Computed values

YCoSi2 in Cmcm by r2SCAN -> lattice constant a 4.0245 Å, lattice constant b 16.1672 Å, lattice constant c 3.9589 Å
tetragonal NbAl₃ in I4/mmm by r2SCAN -> lattice constant a 3.835 Å, lattice constant c 8.579 Å
GaN, layered hexagonal, buckling suppressed by constraint, cation-site dopants Li (8.33%) and Hf (16.7%), stress-free, Ga₃₆Hf₈Li₄N₄₈ SQS supercell, one configuration by r2SCAN+rVV10 (remark: not checked against measurements) -> lattice constant a 3.397 Å, lattice constant c 4.600 Å
polar Pca2₁ phase of ZrO₂ with 3.12 cat.% Al and H on 1.56% of anion sites, stress-free, Zr₃₁AlO₆₃H SQS supercell, one configuration by r2SCAN+rVV10 (remark: not checked against measurements) -> lattice constant a 5.268 Å, lattice constant b 5.047 Å, lattice constant c 5.064 Å
Ce-doped rocksalt ZnO with Ce on 2.08% of cation sites and charge-compensating cation vacancies on 2.08%, stress-free, Zn₄₆CeO₄₈ SQS supercell, one configuration by PBEsol (remark: not checked against measurements) -> lattice constant a 4.281 Å
perovskite BaTiO₃ supercell of 8 formula units with 1 Ba replaced by La and another 1 by Na, lowest-energy config. found, stress = 0, SG Cm, pseudocubic a ≤ b ≤ c by r2SCAN+rVV10 (remark: not checked against measurements) -> lattice constant a 3.955 Å, lattice constant b 3.978 Å, lattice constant c 3.978 Å, volume per formula unit 62.59 Å³, mean bond angle at the anions that join octahedra 172.5 degrees, largest deviation of a cell angle from 90° 0.2 degrees
BaTiO₃ (perovskite, 8 f.u. cell, 4 Pb in place of Ba), single SQS, zero stress, space group P42mc, pseudocubic axes a ≤ b ≤ c by PBEsol (remark: not checked against measurements) -> lattice constant a 3.921 Å, lattice constant b 3.921 Å, lattice constant c 4.102 Å, volume per formula unit 63.05 Å³, mean bond angle at the anions that join octahedra 170.4 degrees
cubic PtAl₂ in Fm3̄m, CaF2-type lattice, compressed hydrostatically to 4 GPa by RPBE -> lattice constant a 5.917 Å; vs observed: PtAl2 (fluorite, Fm-3m) at ambient pressure: a = 5.91 Å (298 K)